First-principles data

1. surface reaction CCHCHCHC(ads) + O(ads) → CCHCCHC(ads) + OH(ads) on Ru(0001): harmonic transition-state theory on RPBE//rev-vdW-DF2 (remark: the barrier may be too low, as DFT didn't follow the whole path) log10 of the forward rate constant in s⁻¹ (200 °C, per site at unit coverages) -12.3, log10 of the forward rate constant in s⁻¹ (300 °C, per site at unit coverages) -7.9, log10 of the forward rate constant in s⁻¹ (400 °C, per site at unit coverages) -4.7, log10 of the backward rate constant in s⁻¹ (300 °C, per site at unit coverages) 2.9
2. the reaction Mo(CO)6* + O* → Mo(CO)5* + CO2* on Mo(110): harmonic transition-state theory on optB88-vdW//rev-vdW-DF2 (remark: the same calculation in rev-vdW-DF2 missed its lab check on barriers; a lower path, on which other bonds change too, may exist) log10 of the forward rate constant in s⁻¹ (200 °C, per site at unit coverages) -4.4, log10 of the forward rate constant in s⁻¹ (300 °C, per site at unit coverages) -1.2, log10 of the forward rate constant in s⁻¹ (400 °C, per site at unit coverages) 1.0, log10 of the backward rate constant in s⁻¹ (300 °C, per site at unit coverages) 3.5
3. elementary step Rh(cyclo[C(CHCH3)CHCHCHCH])(ads) → Rh(ads) + cyclo[C(CHCH3)CHCHCHCH](ads) on the Rh(111) surface: harmonic transition-state theory on rev-vdW-DF2 (remark: this method missed its lab check on barriers) log10 of the forward rate constant in s⁻¹ (200 °C) 9.3, log10 of the forward rate constant in s⁻¹ (300 °C) 9.9, log10 of the forward rate constant in s⁻¹ (400 °C) 10.3, log10 of the backward rate constant in s⁻¹ (300 °C, per site at unit coverages) 9.7